ordered Ba0.25Ca0.75S (space group Cmmm), chemically ordered, P-1 / HSE / ΔE relative to the Cmmm configuration: 0.908 meV atom⁻¹
Pb2CdSnTe4 (space group P-1) / GGA-PBEsol / ΔE relative to the Cmmm configuration: -6.961 meV atom⁻¹